hexagonal bismuth tantalum sulfide Bi2Ta3S6 (P63/mcm), r2SCAN structure
functional: PBEsol
product ρλ of resistivity and mean free path (constant mean free path, along a): 31.2 ×10⁻¹⁶ Ω m²
product ρλ of resistivity and mean free path (constant mean free path, along c): 51.4 ×10⁻¹⁶ Ω m²
product ρλ of resistivity and mean free path (constant mean free path, from the conductivity's mean over directions): 35.9 ×10⁻¹⁶ Ω m²

Ni8Bi8SI (P4), r2SCAN structure
functional: LAK
product ρλ of resistivity and mean free path (constant mean free path, along a): 73.2 ×10⁻¹⁶ Ω m²
product ρλ of resistivity and mean free path (constant mean free path, along c): 12.9 ×10⁻¹⁶ Ω m²
product ρλ of resistivity and mean free path (constant mean free path, from the conductivity's mean over directions): 28.5 ×10⁻¹⁶ Ω m²

CaSn3 (Pm-3m), r2SCAN structure
functional: PBEsol
remark: the lattice has imaginary phonons at 295 K in one or more functionals
product ρλ of resistivity and mean free path (constant mean free path): 20.8 ×10⁻¹⁶ Ω m²

YNiIn2 (Cmcm), r2SCAN structure, axes a < c < b
functional: LAK
product ρλ of resistivity and mean free path (constant mean free path, along a): 14.3 ×10⁻¹⁶ Ω m²
product ρλ of resistivity and mean free path (constant mean free path, along b): 21.9 ×10⁻¹⁶ Ω m²
product ρλ of resistivity and mean free path (constant mean free path, along c): 25.0 ×10⁻¹⁶ Ω m²
product ρλ of resistivity and mean free path (constant mean free path, from the conductivity's mean over directions): 19.3 ×10⁻¹⁶ Ω m²

NbS3-HP (P21/m), r2SCAN structure, axes b < a < c
functional: r²SCAN
remark: without dispersion, so weakly bound layers or chains may lie too far apart
product ρλ of resistivity and mean free path (constant mean free path, from the conductivity's mean over directions): 66.9 ×10⁻¹⁶ Ω m²

LaAlGe (I41md), r2SCAN structure
functional: r²SCAN
product ρλ of resistivity and mean free path (constant mean free path, along a): 103 ×10⁻¹⁶ Ω m²
product ρλ of resistivity and mean free path (constant mean free path, along c): 150 ×10⁻¹⁶ Ω m²
product ρλ of resistivity and mean free path (constant mean free path, from the conductivity's mean over directions): 115 ×10⁻¹⁶ Ω m²

hexagonal Li-Cu-Sn compound LiCu2Sn (P63/mmc), r2SCAN structure
functional: LAK
product ρλ of resistivity and mean free path (constant mean free path, along a): 14.1 ×10⁻¹⁶ Ω m²
product ρλ of resistivity and mean free path (constant mean free path, along c): 12.1 ×10⁻¹⁶ Ω m²
product ρλ of resistivity and mean free path (constant mean free path, from the conductivity's mean over directions): 13.4 ×10⁻¹⁶ Ω m²

hexagonal NbB2, r2SCAN structure
functional: HSE06
product ρλ of resistivity and mean free path (constant mean free path, along a): 6.08 ×10⁻¹⁶ Ω m²
product ρλ of resistivity and mean free path (constant mean free path, along c): 5.93 ×10⁻¹⁶ Ω m²
product ρλ of resistivity and mean free path (constant mean free path, from the conductivity's mean over directions): 6.03 ×10⁻¹⁶ Ω m²

Sr2Pt2Cd (Immm), r2SCAN structure, axes a < b < c
functional: LAK
product ρλ of resistivity and mean free path (constant mean free path, along a): 13.4 ×10⁻¹⁶ Ω m²
product ρλ of resistivity and mean free path (constant mean free path, along b): 14.5 ×10⁻¹⁶ Ω m²
product ρλ of resistivity and mean free path (constant mean free path, along c): 24.6 ×10⁻¹⁶ Ω m²
product ρλ of resistivity and mean free path (constant mean free path, from the conductivity's mean over directions): 16.3 ×10⁻¹⁶ Ω m²

tetragonal niobium palladium arsenide Nb5Pd4As4 (I4/m), r2SCAN structure
functional: r²SCAN
product ρλ of resistivity and mean free path (constant mean free path, along a): 28.8 ×10⁻¹⁶ Ω m²
product ρλ of resistivity and mean free path (constant mean free path, along c): 21.4 ×10⁻¹⁶ Ω m²
product ρλ of resistivity and mean free path (constant mean free path, from the conductivity's mean over directions): 25.8 ×10⁻¹⁶ Ω m²

tetragonal Sr-Hg compound Sr3Hg2 (P4/mbm), r2SCAN structure
functional: HSE06
remark: a lower, magnetic state may exist
product ρλ of resistivity and mean free path (constant mean free path, along a): 26.4 ×10⁻¹⁶ Ω m²
product ρλ of resistivity and mean free path (constant mean free path, along c): 17.5 ×10⁻¹⁶ Ω m²
product ρλ of resistivity and mean free path (constant mean free path, from the conductivity's mean over directions): 22.6 ×10⁻¹⁶ Ω m²

Nb
functional: HSE06
remark: not checked against measurements
product ρλ of resistivity and mean free path (constant mean free path): 4.04 ×10⁻¹⁶ Ω m²

cubic Ni-Zr-Al compound Ni2ZrAl (Fm-3m), r2SCAN structure
functional: LAK
remark: the lattice has imaginary phonons at 295 K in one or more functionals
product ρλ of resistivity and mean free path (constant mean free path): 9.73 ×10⁻¹⁶ Ω m²

cubic Li-Ag-In compound Li2AgIn (F-43m), r2SCAN structure
functional: HSE06
product ρλ of resistivity and mean free path (constant mean free path): 9.73 ×10⁻¹⁶ Ω m²

Au2PbP2 (Cmcm), r2SCAN structure, axes a < c < b
functional: r²SCAN
product ρλ of resistivity and mean free path (constant mean free path, along a): 13.1 ×10⁻¹⁶ Ω m²
product ρλ of resistivity and mean free path (constant mean free path, along b): 19.3 ×10⁻¹⁶ Ω m²
product ρλ of resistivity and mean free path (constant mean free path, along c): 16.2 ×10⁻¹⁶ Ω m²
product ρλ of resistivity and mean free path (constant mean free path, from the conductivity's mean over directions): 15.8 ×10⁻¹⁶ Ω m²

α-La, r2SCAN structure
functional: r²SCAN
remark: the structure isn't fully relaxed; the lattice has imaginary phonons at 295 K in one or more functionals
product ρλ of resistivity and mean free path (constant mean free path, along a): 13.2 ×10⁻¹⁶ Ω m²
product ρλ of resistivity and mean free path (constant mean free path, along c): 11.3 ×10⁻¹⁶ Ω m²
product ρλ of resistivity and mean free path (constant mean free path, from the conductivity's mean over directions): 12.5 ×10⁻¹⁶ Ω m²

CrB-type HfAl (Cmcm)
functional: r²SCAN
remark: not checked against measurements
product ρλ of resistivity and mean free path (constant mean free path, along a): 7.08 ×10⁻¹⁶ Ω m²
product ρλ of resistivity and mean free path (constant mean free path, along b): 21.3 ×10⁻¹⁶ Ω m²
product ρλ of resistivity and mean free path (constant mean free path, along c): 20.0 ×10⁻¹⁶ Ω m²
product ρλ of resistivity and mean free path (constant mean free path, averaged over directions): 12.6 ×10⁻¹⁶ Ω m²

hexagonal Lu-Ni-Ga compound Lu3NiGa5 (P-62m), r2SCAN structure
functional: r²SCAN
product ρλ of resistivity and mean free path (constant mean free path, along a): 29.5 ×10⁻¹⁶ Ω m²
product ρλ of resistivity and mean free path (constant mean free path, along c): 25.9 ×10⁻¹⁶ Ω m²
product ρλ of resistivity and mean free path (constant mean free path, from the conductivity's mean over directions): 28.2 ×10⁻¹⁶ Ω m²

orthorhombic lithium lanthanum silicide Li2La2Si3 (Cmcm), r2SCAN structure, axes a < c < b
functional: HSE06
product ρλ of resistivity and mean free path (constant mean free path, along a): 66.4 ×10⁻¹⁶ Ω m²
product ρλ of resistivity and mean free path (constant mean free path, along b): 166 ×10⁻¹⁶ Ω m²
product ρλ of resistivity and mean free path (constant mean free path, along c): 68.9 ×10⁻¹⁶ Ω m²
product ρλ of resistivity and mean free path (constant mean free path, from the conductivity's mean over directions): 84.3 ×10⁻¹⁶ Ω m²

cubic La-In compound LaIn3 (Pm-3m), r2SCAN structure
functional: r²SCAN
product ρλ of resistivity and mean free path (constant mean free path): 12.3 ×10⁻¹⁶ Ω m²

orthorhombic niobium boride Nb3B4 (Immm), r2SCAN structure, axes a < b < c
functional: LAK
product ρλ of resistivity and mean free path (constant mean free path, along a): 8.82 ×10⁻¹⁶ Ω m²
product ρλ of resistivity and mean free path (constant mean free path, along b): 11.1 ×10⁻¹⁶ Ω m²
product ρλ of resistivity and mean free path (constant mean free path, along c): 12.7 ×10⁻¹⁶ Ω m²
product ρλ of resistivity and mean free path (constant mean free path, from the conductivity's mean over directions): 10.6 ×10⁻¹⁶ Ω m²

cubic Re-Al compound ReAl12 (Im-3), r2SCAN structure
functional: r2SCAN+SOC
product ρλ of resistivity and mean free path (constant mean free path): 23.5 ×10⁻¹⁶ Ω m²

ZrTe (P-6m2), r2SCAN structure
functional: PBEsol
remark: its Fermi surface is small, so slight doping could change this greatly
product ρλ of resistivity and mean free path (constant mean free path, along a): 177 ×10⁻¹⁶ Ω m²
product ρλ of resistivity and mean free path (constant mean free path, along c): 150 ×10⁻¹⁶ Ω m²
product ρλ of resistivity and mean free path (constant mean free path, from the conductivity's mean over directions): 167 ×10⁻¹⁶ Ω m²

orthorhombic Mg-Tl compound Mg5Tl2 (Ibam), r2SCAN structure, axes c < a < b
functional: r2SCAN+SOC
product ρλ of resistivity and mean free path (constant mean free path, along a): 18.5 ×10⁻¹⁶ Ω m²
product ρλ of resistivity and mean free path (constant mean free path, along b): 16.1 ×10⁻¹⁶ Ω m²
product ρλ of resistivity and mean free path (constant mean free path, along c): 18.8 ×10⁻¹⁶ Ω m²
product ρλ of resistivity and mean free path (constant mean free path, from the conductivity's mean over directions): 17.7 ×10⁻¹⁶ Ω m²

hexagonal hafnium nickel antimonide Hf5NiSb3 (P63/mcm), r2SCAN structure
functional: r2SCAN+SOC
product ρλ of resistivity and mean free path (constant mean free path, along a): 38.2 ×10⁻¹⁶ Ω m²
product ρλ of resistivity and mean free path (constant mean free path, along c): 10.5 ×10⁻¹⁶ Ω m²
product ρλ of resistivity and mean free path (constant mean free path, from the conductivity's mean over directions): 20.4 ×10⁻¹⁶ Ω m²

La3InC (Pm-3m), r2SCAN structure
functional: PBEsol
product ρλ of resistivity and mean free path (constant mean free path): 25.6 ×10⁻¹⁶ Ω m²

LaZnGa (P63/mmc), r2SCAN structure
functional: HSE06
product ρλ of resistivity and mean free path (constant mean free path, along a): 28.0 ×10⁻¹⁶ Ω m²
product ρλ of resistivity and mean free path (constant mean free path, along c): 45.2 ×10⁻¹⁶ Ω m²
product ρλ of resistivity and mean free path (constant mean free path, from the conductivity's mean over directions): 32.1 ×10⁻¹⁶ Ω m²

hexagonal Zr-Cd-Pb compound Zr5CdPb3 (P63/mcm), r2SCAN structure
functional: HSE06
product ρλ of resistivity and mean free path (constant mean free path, along a): 47.0 ×10⁻¹⁶ Ω m²
product ρλ of resistivity and mean free path (constant mean free path, along c): 11.9 ×10⁻¹⁶ Ω m²
product ρλ of resistivity and mean free path (constant mean free path, from the conductivity's mean over directions): 23.7 ×10⁻¹⁶ Ω m²

hexagonal zirconium platinum antimonide Zr6PtSb2 (P-62m), r2SCAN structure
functional: LAK
product ρλ of resistivity and mean free path (constant mean free path, along a): 61.9 ×10⁻¹⁶ Ω m²
product ρλ of resistivity and mean free path (constant mean free path, along c): 7.53 ×10⁻¹⁶ Ω m²
product ρλ of resistivity and mean free path (constant mean free path, from the conductivity's mean over directions): 18.2 ×10⁻¹⁶ Ω m²

B2 PdBe (Pm-3m)
functional: RPBE
remark: not checked against measurements; the lattice has imaginary phonons at 295 K in one or more functionals
product ρλ of resistivity and mean free path (constant mean free path): 8.04 ×10⁻¹⁶ Ω m²

tetragonal Pd-Cu compound PdCu4 (P42/m), r2SCAN structure
functional: PBEsol
product ρλ of resistivity and mean free path (constant mean free path, along a): 10.6 ×10⁻¹⁶ Ω m²
product ρλ of resistivity and mean free path (constant mean free path, along c): 8.77 ×10⁻¹⁶ Ω m²
product ρλ of resistivity and mean free path (constant mean free path, from the conductivity's mean over directions): 9.94 ×10⁻¹⁶ Ω m²

bcc V
functional: RPBE
remark: not checked against measurements
product ρλ of resistivity and mean free path (constant mean free path): 3.59 ×10⁻¹⁶ Ω m²